Computed values

With DFT (LDA), we obtain for InAlAs2 (space group P3m1) (-3% biaxial strain in the (11-20) plane) (remark: without LO-TO splitting) a top zone-centre optical mode of 369 cm⁻¹.

With r2SCAN+D3(BJ), we obtain for Y6MoO12 (space group R-3) (remark: without LO-TO splitting) a top zone-centre optical mode of 767 cm⁻¹.